zinc-blende GaAs [No. 216], gallium-site platinum, in the q = +1 charge state by DFT (PBEsol) (remark: rough, as its electronic state depends on the k-points; the force constants are rough; sensitive to a small gap between the defect's levels) → on-site force constant of Pt (softest direction) 10.7 eV/Å², on-site force constant of Pt (intermediate direction) 12.3 eV/Å², on-site force constant of Pt (stiffest direction) 13.7 eV/Å²
hexagonal GaN, gallium-site platinum, defect charge -1, spin magnetic moment 2 μB by DFT (r2SCAN) → on-site force constant of Pt (softest direction) 7.3 eV/Å², on-site force constant of Pt (intermediate direction) 7.3 eV/Å², on-site force constant of Pt (stiffest direction) 13.8 eV/Å²